First-principles data

At the HSE level, a chemically disordered alloy of Sr0.25Ca1.75SiO4 in P2_1/c, monoclinic shows a theoretical band gap with spin-orbit coupling of 6.53 eV and a theoretical gap bowing of 0.74 eV.
At the PBE0 level, the complex formed by tin substituting for hafnium and the lithium interstitial in monoclinic HfO2 shows a binding energy (positive if they attract) (Sn_Hf(0) + Li_i(+1) → Sn_Hf–Li_i(+1)) of 0.21 eV and a binding energy (positive if they attract) (Sn_Hf(-2) + Li_i(+1) → Sn_Hf–Li_i(-1)) of 0.73 eV.